Calculated properties

* SrZn<sub>2</sub>N<sub>2</sub> (P2/m, no. 10), +1.6% uniaxial strain along [100]: rev-vdW-DF2 average DOS within approximately ±0.2 eV of the Fermi level 0.213 states/eV per atom, energy difference ΔE with respect to the unstrained lattice 1.222 meV atom⁻¹, uniaxial normal stress (compression negative) 1.411 GPa